Calculated properties

orthorhombic PtGe₂ (platinum germanide) in Pnnm, #58, NM calculation | DFT (r2SCAN) | density 10.64 g/cm³ | cohesive energy 4.80 eV/atom | states at Fermi level 0.341 per eV per atom
V2MoO7 in P4mm | r²SCAN+U+rVV10 | volume 12.7 Å³ per atom
orthorhombic Mn₅SiO₁₂ in Cmmm, #65, (010) surface plane | r²SCAN+U | surface energy 1.28 J/m²
tetragonal Mn₄Ag₂GeTe₃ in P4̄m2, #115 | r²SCAN+rVV10 | magnetic moment 0.00 μB per atom
orthorhombic Ca₂La₃Ge₅ (calcium lanthanum germanide) in C222₁, #20 | DFT (r2SCAN) | density 5.34 g/cm³ | energy above competing phases 19 meV/atom | cohesive energy 4.41 eV/atom | states at Fermi level 0.32 per eV per atom
cubic Bi₃O₄ (bismuth oxide) in Fm3̄m, #225 | r²SCAN+rVV10 | density 8.04 g/cm³ | energy above competing phases 330 meV/atom | cohesive energy 3.67 eV/atom | states at Fermi level 0.36 per eV per atom
orthorhombic Mg₂KSbTe in Pnma, #62 | HSE06+D3 | magnetic moment 0.00 μB per atom
monoclinic Li₂RuNbO₆ (lithium ruthenium niobium oxide) in Pc, #7, (010) surface plane | DFT (r2SCAN) | surface energy 1.21 J/m²
tetragonal intermetallic NbMn₄Al₈ in I4/mmm, #139, double counting: fixed, bands: pbesol, kelvin: 600 | PBEsol+DMFT at 600 K with a fixed double counting, paramagnetic | paramagnet's gap by DMFT 0.0 eV | mass enhancement by DMFT 2.82 | electronic heat capacity coefficient γ by DMFT, per formula unit 77.7 mJ/(mol K²) | paramagnet's largest lasting local moment along one axis by DMFT 1.53 μB | largest instantaneous local moment along one axis by DMFT 2.39 μB
Mo2O5 in Cccm | r²SCAN+U | largest altermagnetic splitting 0.96 eV | mean altermagnetic splitting 0.277 eV | lead of the best altermagnetic order over the best other 0.5 meV per magnetic atom
monoclinic Sr₂C₃ (strontium carbide) in C2/m, #12 | hybrid DFT (HSE06) | theoretical least direct gap 1.71 eV
hexagonal AlV₃N₄ (aluminum vanadium nitride) in P6₃/mmc, #194 | DFT (r2SCAN) | bulk modulus 334 GPa
cubic CoNi₄GeO₈ in F4̄3m, #216 | r²SCAN+U | lead of parallel spins over the best other order -164 meV per magnetic atom
orthorhombic Co₃Ce₂P₂N₂ in Cmcm, #63 | r²SCAN+rVV10 | volume 13.3 Å³ per atom
NiFe2O4 in Ima2 | r²SCAN+U | density 5.29 g/cm³; vs measured: NiFe2O4 (inverse spinel, Fd-3m): density = 5.33 g/cm³ (powder)
Nb6BiSb in Fmmm, (110) surface | DFT (r2SCAN) | work function 4.08 eV
cubic LiNO₃ in P4₃32, #212 | evGW0 | theoretical band gap 9.89 eV
LuBiSnO6 in P-1 | r²SCAN+rVV10 | formation energy -2.14 eV per atom
Mn3FeIr2 in Amm2 | DFT (r2SCAN) | density 12.33 g/cm³ | energy above competing phases 50 meV/atom | cohesive energy 5.08 eV/atom | states at Fermi level 0.37 per eV per atom
orthorhombic Sr₂Ge₂Si in Fmmm, #69 | DFT (r2SCAN) | density 4.21 g/cm³ | cohesive energy 3.74 eV/atom | states at Fermi level 0.415 per eV per atom
tetragonal FeSr₃SbO₇ in I4mm, #107 | r²SCAN+U | theoretical band gap 1.64 eV
C14 Fe₂Hf, (112̄2) surface plane | DFT (r2SCAN) | surface energy 2.57 J/m²
monoclinic Sn₂AlSe₅F in C2/m, #12 | r²SCAN+rVV10 | formation energy -1.01 eV per atom
monoclinic Zn₂BaAsP in P2₁/c, #14 | DFT (r2SCAN) | density 5.38 g/cm³ | cohesive energy 3.05 eV/atom